First-principles data

HSE06 hybrid DFT run on interstitial O near the interface of HfSiO4 on Si(001), 0.5 Å into the Si from interface 2, the lower (001) face of Si against HfSiO4, bonded to 3 Si at charge +2, bonded to 2 Si at charge -2 (remark: one site in one model; its rebonding leaves an atom further out short of a bond) finished: total spin magnetization in charge state -2 = 0.00 μB, shortest bond length of the O atom, to Si, charge state -2 = 1.694 Å, intrinsic atomic orbital charge, O atom, q = -2 = -0.96 e
HSE06 hybrid DFT run on Ga_As near the interface of Al2O3-capped, cation-terminated In0.5Ga0.5As(001), 8.0 Å into the In0.5Ga0.5As from interface 1, the upper cation-terminated (001) face of In0.5Ga0.5As against Al2O3, at a site bonded to 2 Ga + 2 In (remark: one site in one model; one charge is only metastable; this method missed its lab check) finished: energy of the +2/+1 transition level relative to the valence-band edge of In0.5Ga0.5As = -0.34 eV, CTL (+2/+1) depth below the In0.5Ga0.5As CBM = 0.86 eV, defect level (+2/+1) above EV of a-Al2O3 = 2.07 eV, depth of the (+2/+1) defect level below the conduction band edge of amorphous Al2O3 = 3.37 eV, energy of the +1/0 transition level relative to the valence-band edge of In0.5Ga0.5As = -0.09 eV, CTL (+1/0) depth below the In0.5Ga0.5As CBM = 0.61 eV
one-shot HSE06 on r2SCAN+rVV10 orbitals and geometries run on a free-standing (011) film of 8 cation layers cut from non-polar orthorhombic (Pbcn) HfO2, indexed on a 4.9 × 5.7 × 5.2 Å cell, with 2 H2O taken up on each face per 38 Å² cell (remark: not checked against measurements; sensitive to the arrangement of H; the k-mesh can miss a band edge) finished: E_vac − E_VBM at the surface with the higher E_vac = 8.29 eV, IE (lower-E_vac face) = 8.26 eV, electron affinity referenced to the higher of the slab's two vacuum levels = 1.67 eV, lower-vacuum-level-side electron affinity = 1.63 eV, calculated E_gap (counting any surface states) = 6.63 eV
transition-state theory on RPBE with PBEsol's prefactor run on a single Pb adatom on Rh(111) (remark: the same calculation in r2SCAN+rVV10 missed its lab check on barriers; only a scale, as the barrier is under 3 kT) finished: k_hop per path along the easiest direction (T = 25 °C) = 5e+10 s⁻¹, k_hop per path along the easiest direction (T = 100 °C) = 9e+10 s⁻¹, k_hop per path along the easiest direction (T = 250 °C) = 1.7e+11 s⁻¹, k_hop per path along the easiest direction (T = 400 °C) = 2.5e+11 s⁻¹
HSE06 ΔSCF on r2SCAN+rVV10 geometries run on amorphous SiO2 bearing 4.1 OH groups per square nanometer, C atom (in C5H13O2Si; bonded to 3 H and O; one of 2 alike) of the adsorbed product of the step O-H* + Si(nPr)(OMe)3 → O-Si(nPr)(OMe)2* + MeOH, coverage 0.69 per nm² (remark: not checked against measurements; one small patch, and a learned potential made the glass; the surface is metastable, as it has a lower form; the product may have lower forms) finished: core-level C 1s binding-energy shift (relative to C bonded to 3 H and O in gaseous Si(nPr)(OMe)3, a mean over 3 such atoms) = 0.37 eV
r2SCAN meta-GGA run on rhombohedral LaAlO3 (space group R-3c), Ni on Al's site, charge +1 finished: average net Bader charge of 6 oxygen atoms at a distance of 1.9 Å from the defect centre = -1.29 e, average net Bader charge of 8 lanthanum atoms at a distance of 3.3 Å from the defect centre = 2.16 e, average net Bader charge of 2 aluminum atoms at a distance of 3.8 Å from the defect centre = 2.52 e
r2SCAN with half a core hole run on amorphous In-Zn-O with In:Zn = 1:5, O atom (of a hydroxyl; neighbours Zn at 1.99 Å (which has 4 O), Zn at 2.07 Å (4 O), In at 2.17 Å (5 O); H at 1.022 Å; 1.02 Å from the defect) at interstitial H (charge +1; as a hydroxyl; nearest metals Zn at 2.4 Å, Zn at 2.5 Å, Zn at 2.5 Å, Zn at 2.6 Å and In at 2.7 Å), 1 eV broadening, energy scale calibrated to ZnO's measured peak (remark: such values missed their lab check; a learned potential made the glass) finished: O K-edge XANES onset energy at σ = 0.25 Mb = 532.88 eV, center of mass of the O K-edge XAS spectrum between 528 and 548 eV = 540.30 eV, location of the 1st of 3 maxima in the O K-edge absorption cross-section = 535.3 eV, O K-edge XAS peak position (peak 2 of 3) = 541.7 eV, photon energy at the 3rd of 3 O K-edge absorption maxima = 544.7 eV
PBEsol ΔSCF on r2SCAN+rVV10 geometries run on clean TiN(100), surface N atom (bonded to 5 Ti, and to Ta of the adsorbate; level with the adsorbate-free surface's top heavy atom) beside the adsorbed product of the step TaCl5 → TaCl4* + Cl*, coverage 0.86 per nm² (remark: its lab check passed, but had no case like this; the product may have lower forms) finished: EB(N 1s) (EF = 0, calibrated to one experimental line) = 398.24 eV, N 1s core-level shift with respect to the substrate line = 0.80 eV
rev-vdW-DF2 run on the reaction cyclo[CH(SiI)CHCHCHCH]* → (Cp)* + SiI* on Si-terminated ZrSi2(021) (axes c < a < b) (remark: this method missed its lab check) finished: ETS − EIS, with the adsorbed reactant as initial state = 0.27 eV
rev-vdW-DF2 run on clean Cu(100), ordered monolayer of the carboxylic acid C12H25NO2 (R-COOH → RCOO* + ½ H2, R = 11-aminoundecyl), 5.26 molecules per nm², 2 per cell (remark: not checked against measurements) finished: SAM formation energy per molecule vs the unfunctionalized surface and gas-phase precursor (negative if exothermic) = -1.91 eV, ΔE_rxn per unit area (vs uncoated surface + gas, negative if exothermic) = -10.0 eV/nm², substrate work function before coating = 4.82 eV
rev-vdW-DF2 run on Ti(CH3)2Cp2 adsorbed on Si-terminated C54-TiSi2(111) precovered with 3.9 N(CH3)2 per nm², 1.82 nm² cell (remark: the search may have missed a lower arrangement of the layer) finished: length of the longest Ti-C bond within the adsorbed species = 2.43 Å, C–C bond length in the adsorbate = 1.42 Å
HSE06 hybrid DFT run on 4H-silicon carbide, P_{Si}–Cl_{C}, 4H polytype, charge -1, spin 1/2, on the hexagonal site of C and the quasi-cubic site of Si, about C1 symmetry, nucleus: Si with 4 C at 1.88 to 1.90 Å, 2.67 Å from the atom with the most spin finished: net unpaired spin inside the atomic Voronoi polyhedron = 0.065 electrons, l = 1 component of the spin population in the atom's PAW sphere = 0.003 electrons, atomic d spin population ρd (PAW sphere) = 0.016 electrons
RPBE//rev-vdW-DF2 run on AlCl-precovered Ir(111) (4.8 AlCl per nm²) with adsorbed AlCl3, 1.03 nm² cell (remark: the same calculation in rev-vdW-DF2 missed its lab check on clean surfaces; an adsorbed state may be short-lived) finished: E_ads (negative if bound) = -0.54 eV, change in E_ads with respect to the pristine surface (positive = less strongly bound) = 0.29 eV
r2SCAN meta-GGA run on monoclinic zirconium oxide, point defect N_{O}, on the O site with 3 Zr neighbours at a mean 2.09 Å, net spin 0 μB at charge +3 and 1 μB at charge +2, in a metastable form at charge +3 (remark: one charge is never the lowest (negative U); a lower electronic state was found; such values missed their lab check) finished: photoluminescence linewidth at 0 K for recombination of a conduction-band electron with the defect in charge state +3 = 0.58 eV
DFT-LDA run on polar orthorhombic (Pca21) HfO2 with Sr on 6.25% of the cation sites and Mo on 6.25% of the cation sites, stress-free, one quasi-random Hf28Sr2Mo2O64 cell, uniform polarization reversal through the tetragonal structure (remark: not checked against measurements) finished: activation barrier for ferroelectric switching = 31.3 meV per formula unit, energy of the polarization-reversed state with respect to the starting state, for a fixed dopant arrangement = -11.3 meV per formula unit, spontaneous polarization Ps (half the switched charge along c) = 54.9 μC/cm2
r2SCAN meta-GGA run on amorphous In-Ga-O with In:Ga = 1:5, O atom (bonded to 3 Ga; 2.78 Å from the defect) at an O vacancy holding one H (charge -1; as H on metal; the missing O was bonded to 1 In and 2 Ga; nearest metals Ga at 1.7 Å, In at 1.9 Å, Ga at 2.1 Å, Ga at 3.1 Å and Ga at 3.6 Å) (remark: such values missed their lab check; a learned potential made the glass; metals trap two of the electrons, and in HSE06 such forms are almost never as stable as charge +1) finished: ¹⁷O quadrupole coupling constant (C_Q) = 4.48 MHz, η (EFG) = 0.24
HSE06 at r2SCAN's lattice run on cubic diamond (carbon), H_{i}–N_{C}, charge +1, C3v symmetry finished: d(H–N) at the defect = 1.071 Å
rev-vdW-DF2 run on H2O adsorbed on Ru(10-15) precovered with 1.2 dmbd per nm², 1.69 nm² cell, dmbd: 2,3-dimethylbutadiene (remark: this method missed its lab check on clean surfaces) finished: E_ads (negative if bound) = -0.81 eV
r2SCAN meta-GGA run on scandium trialuminide (space group Pm-3m), L12 structure, in biaxial tension in (100), equal strains in the plane, free along its normal finished: energy relative to the unstrained crystal at 0.8% in-plane biaxial strain = 1.5 meV atom⁻¹, energy relative to the unstrained crystal at 2% in-plane biaxial strain = 9.2 meV atom⁻¹, energy relative to the unstrained crystal at 4% in-plane biaxial strain = 34.5 meV atom⁻¹, energy relative to the unstrained crystal at 6% in-plane biaxial strain = 72.6 meV atom⁻¹, energy relative to the unstrained crystal at 8% in-plane biaxial strain = 120.1 meV atom⁻¹
RPBE//r2SCAN+rVV10 run on fluorinated β-Ga2O3 (010) surface with an F coverage of 11.6 nm⁻², ligand transfer F* + SiBr(CH3)3 → Br* + SiF(CH3)3, which hands Br to a top Ga atom (originally bonded to 3 F and 2 O), 1.37 nm² cell (remark: not checked against measurements; the ligand ends on another atom; the surface is metastable, as it has a lower form) finished: ΔEr from the lowest-energy bound state found to the separated products = -0.09 eV
r2SCAN+rVV10 run on wurtzite Zn0.67Mg0.33O with scandium substituted on 4.17% of cation sites and a compensating cation-vacancy concentration of 2.08% of cation sites, stress-free, one quasi-random Zn29Mg16Sc2O48 cell, uniform polarization reversal through the layered hexagonal structure (remark: not checked against measurements) finished: activation barrier for ferroelectric switching = 24.8 meV per formula unit, energy of the polarization-reversed state with respect to the starting state, for a fixed dopant arrangement = 0.1 meV per formula unit
harmonic transition-state theory on RPBE//rev-vdW-DF2 run on decomposition of CH3CHCH2* to CH2CHCH2* + H* over Al/Co-terminated CoAl(110) in the presence of coadsorbed AlCl (6.6 nm⁻²), 0.91 nm² cell (remark: the layer rearranges into a higher form than its reference, and a lower one may exist; the reactant is unbound in this method, so this means little) finished: 200 °C forward rate constant, log10(k/s⁻¹) = -0.3, 300 °C forward rate constant, log10(k/s⁻¹) = 2.0, 400 °C forward rate constant, log10(k/s⁻¹) = 3.7
HSE06 on r2SCAN+rVV10 geometries run on tetragonal P42/nmc ZrO2 with Y substituting 12.5% of the cation sites and charge-compensating vacancies on 3.12% of the O sites, clamped to the polar phase's (111) plane at 0% biaxial strain, in its own lowest orientation, one quasi-random Zr28Y4O62 cell (remark: the same calculation in r2SCAN+rVV10 missed its lab check; a more distorted form of the stress-free polar phase is lower) finished: ΔE relative to the polar Pca2_1 film = -37.4 meV per formula unit
r2SCAN meta-GGA run on Mo3Si (space group Pm-3n), Co on Mo's site, rich limits set by the pure elements or spontaneous vacancies, ignoring other compounds (remark: not checked against measurements) finished: dissolution energy of Co from bulk Co (Mo-rich) = 1.29 eV, dissolution energy of Co from bulk Co (Si-rich) = 0.85 eV